Na2Al2As3 [P21/c], +2.4% biaxial strain in the (010) plane, other dimensions held
functional: DFT-r2SCAN
energy relative to the unstrained cell: 6.679 meV/atom
mean in-plane stress, positive in tension: 1.810 GPa

Ta$_5$Ti$_2$ [R-3m], using the Ti$_2$Mo$_5$ cell parameters
functional: DFT-r2SCAN
mean distance to the nearest neighbour: 2.704 Å
mean distance from the Ta site to its first shell of neighbours: 2.863 Å

Sn$_4$HgS$_2$Te$_3$ [I4/mmm]
functional: DFT-r2SCAN
density of states within about 0.2 eV of the Fermi level: 0.290 states/eV per atom

Yb$_3$NaK$_2$S$_6$ [C2/m]
functional: HSE12
volume: 25.0 Å³/atom

La$_6$PAs$_5$ [C2/m]
functional: BEEF-vdW
volume: 29.7 Å³/atom

AlSF [P2$_1$/m]
functional: DFT-r2SCAN
calculated band gap: 4.72 eV

K$_4$Cs$_2$I$_5$Br [Amm2]
functional: DFT-HSE06
mean electron effective mass: 0.37 m_e

TiMn2Se6 [P-3m1], at 2 GPa
functional: rev-vdW-DF2
volume: 19.4 Å³/atom

Pb7Si4C3 [R3m]
functional: PET-OMat-S (machine-learned potential)
formation energy: 0.72 eV/atom

ZnAu$_5$Na [I-4m2]
functional: DFT-r2SCAN
density: 13.85 g/cm³
mean distance to the nearest neighbour: 2.777 Å
lattice constant a: 6.959 Å
lattice constant c: 5.316 Å
mean distance from the Na site to its 12 nearest neighbours: 3.190 Å

InPdF$_6$ [P2/c]
functional: DFT-PBEsol
formation energy: -1.82 eV/atom

In$_2$AuIrMg$_4$ [P-6m2]
functional: optB88-vdW
volume: 20.6 Å³/atom

KCoBa$_2$N [P4/mmm]
functional: DFT-HSE06
formation energy: 0.39 eV/atom

Pt$_7$V [Fm-3m], at 4 GPa
functional: MEAM (force field)
volume: 14.6 Å³/atom

NbCo2Fe [P4/mmm]
functional: DFT-PBEsol
remark: not the ground state
lowest optical phonon at the zone centre (negative if imaginary): 152.8 cm⁻¹

Nb$_2$Zr$_2$CN$_3$ [Imm2]
functional: PBEsol+DMFT
largest lasting moment of a d shell in the paramagnet: 0.160 μB
largest instantaneous moment of a d shell: 1.617 μB
mass enhancement of the quasiparticles: 1.120

ZrRbBr$_3$ [P6$_3$/mmc]
functional: MN15-L
density of states within about 0.2 eV of the Fermi level: 0.511 states/eV per atom

Cu2ZnGeS2Te2 [C2]
functional: DFT-r2SCAN
formation energy: -0.37 eV/atom

WMg$_3$N$_4$ [C2/m]
functional: DFT-HSE06
mean distance from the W site to its 4 nearest neighbours: 1.880 Å

PtRhMnTa [Pmmm], 120° magnetic spiral
functional: DFT-PBEsol
largest spin moment on one atom: 2.080 μB
density of states within about 0.4 eV of the Fermi level: 0.722 states/eV per atom

SrRh6Sn3Bi [P-6m2]
functional: DFT-r2SCAN
density: 10.11 g/cm³
mean distance to the nearest neighbour: 2.716 Å
lattice constant a: 7.650 Å
lattice constant c: 4.117 Å
mean distance from the Bi site to its 9 nearest neighbours: 2.699 Å

Sc$_3$Te$_2$Se$_2$ [C2/m]
functional: DFT (LDA)
remark: doubtful: it includes the strain energy of another functional's geometry
formation energy: -1.51 eV/atom

Pt$_3$Pd$_3$Cr$_2$ [Fmmm]
functional: HISS
remark: not the ground state
density of states within about 0.4 eV of the Fermi level: 0.478 states/eV per atom
spin polarisation near the Fermi level: -33.92 %
largest spin moment on one atom: 3.696 μB

AuCuO [P21/m], -0.5% biaxial strain in the (100) plane
functional: DFT-HSE06
volume: 15.4 Å³/atom